{"compound": "rhombohedral Be4SnS4", "space_group": "R-3m, #166", "method": "r2SCAN+rVV10", "ΔE_f [eV atom⁻¹]": -1.03}
{"compound": "orthorhombic Hg2Te", "space_group": "Cmcm, #63", "method": "r2SCAN+rVV10", "ΔE_f [eV atom⁻¹]": -0.04}
{"compound": "AuGeSe3", "space_group": "P21/m", "method": "r2SCAN+rVV10", "ΔE_f [eV atom⁻¹]": -0.20}
{"compound": "MgAu2S2", "space_group": "I-42d", "method": "r2SCAN+rVV10", "ΔE_f [eV atom⁻¹]": -0.59}
{"compound": "hexagonal MoN2", "space_group": "P63/mmc, #194", "method": "DFT-r2SCAN", "ΔE_f [eV atom⁻¹]": -0.39}
{"compound": "cubic Pm3TlN", "space_group": "Pm-3m, #221", "method": "r2SCAN+rVV10", "ΔE_f [eV atom⁻¹]": -1.06}
{"compound": "monoclinic AlBO3", "space_group": "C2/c, #15", "method": "PBE0", "ΔE_f [eV atom⁻¹]": -2.80}
{"compound": "monoclinic YGa3Ge", "space_group": "P21/m, #11", "method": "DFT-r2SCAN", "ΔE_f [eV atom⁻¹]": -0.39}
{"compound": "orthorhombic LaMg2GaO5", "space_group": "Pmc21, #26", "method": "DFT-r2SCAN", "ΔE_f [eV atom⁻¹]": -2.88}
{"compound": "AgGaSn2Bi4", "space_group": "I4/mmm", "method": "r2SCAN+rVV10", "ΔE_f [eV atom⁻¹]": 0.17}
{"compound": "monoclinic Ba2Sr2MnFeTa2O12", "space_group": "C2/m, #12", "method": "DFT-r2SCAN", "ΔE_f [eV atom⁻¹]": -2.98}
{"compound": "monoclinic TaCo3CuAs4", "space_group": "Pm, #6", "method": "r2SCAN+rVV10", "ΔE_f [eV atom⁻¹]": -0.11}
{"compound": "monoclinic K3NaAg4(NO3)4F4", "space_group": "Pm, #6", "method": "DFT-r2SCAN", "ΔE_f [eV atom⁻¹]": -1.04}
{"compound": "tetragonal Cu2MgSiTe4", "space_group": "I-42m, #121", "method": "DFT-r2SCAN", "ΔE_f [eV atom⁻¹]": -0.34}
{"compound": "tetragonal PAt3O4", "space_group": "P4/n, #85", "method": "r2SCAN+rVV10", "ΔE_f [eV atom⁻¹]": -1.12}
{"compound": "orthorhombic Ba2CuSe3", "space_group": "Amm2, #38", "method": "DFT-r2SCAN", "ΔE_f [eV atom⁻¹]": -1.56}
{"compound": "Fe3Ge", "space_group": "I4/mmm", "method": "r2SCAN+rVV10", "ΔE_f [eV atom⁻¹]": -0.05}
{"compound": "CuCdSi3As5", "space_group": "P1", "method": "r2SCAN+rVV10", "ΔE_f [eV atom⁻¹]": -0.11}
{"compound": "monoclinic Y2Zn2O5", "space_group": "P21/c, #14", "method": "DFT-r2SCAN", "ΔE_f [eV atom⁻¹]": -2.81}
{"compound": "orthorhombic Si2CO2", "space_group": "Pnma, #62", "method": "r2SCAN+rVV10", "ΔE_f [eV atom⁻¹]": -1.89}
{"compound": "tetragonal CaCuO2", "space_group": "P4/mmm, #123", "method": "r2SCAN+U", "ΔE_f [eV atom⁻¹]": -2.05}
{"compound": "tetragonal Sr3RhO5", "space_group": "P4/mbm, #127", "method": "DFT-r2SCAN", "ΔE_f [eV atom⁻¹]": -2.38}
{"compound": "monoclinic Co2Pd7Te6", "space_group": "C2, #5", "method": "DFT-r2SCAN", "ΔE_f [eV atom⁻¹]": -0.27}
{"compound": "rhombohedral Cs10Bi8Cu4S19", "space_group": "R3m, #160", "method": "r2SCANh", "ΔE_f [eV atom⁻¹]": -0.81}
{"compound": "monoclinic LaBiPdS5", "space_group": "Pc, #7", "method": "r2SCAN+rVV10", "ΔE_f [eV atom⁻¹]": -1.03}
{"compound": "triclinic La3MoO6", "space_group": "P-1, #2", "method": "DFT-r2SCAN", "ΔE_f [eV atom⁻¹]": -3.23}
{"compound": "trigonal Ni3Fe8TeO18", "space_group": "P3, #143", "method": "r2SCAN+U", "ΔE_f [eV atom⁻¹]": -1.54}
{"compound": "monoclinic Co2NbTe6", "space_group": "C2/m, #12", "method": "r2SCAN+rVV10", "ΔE_f [eV atom⁻¹]": -0.29}
{"compound": "monoclinic LaCu2Au4", "space_group": "P21/c, #14", "method": "DFT-r2SCAN", "ΔE_f [eV atom⁻¹]": -0.46}
{"compound": "hexagonal GaAlO3", "space_group": "P63/mmc, #194", "method": "DFT-r2SCAN", "ΔE_f [eV atom⁻¹]": -2.65}
{"compound": "Fe7O7(OH)5", "space_group": "Cm", "method": "r2SCAN+U+rVV10", "ΔE_f [eV atom⁻¹]": -1.42}
{"compound": "triclinic Cu2Zr2O5", "space_group": "P-1, #2", "method": "DFT-r2SCAN", "ΔE_f [eV atom⁻¹]": -2.59}